{"formula": "MnB2", "sg": "P6/mmm", "xc": "DFT-LDA", "remark": "not the ground state", "net spin moment [μ_B/atom]": 0.57, "measured": "saturation moment per atom 0.0833 μB (AlB2 type, bulk magnetic measurements)"}
{"formula": "Ba2Zr2Ni3O8", "sg": "I4/mmm", "xc": "DFT-LDA", "net spin moment [μ_B/atom]": 0.00}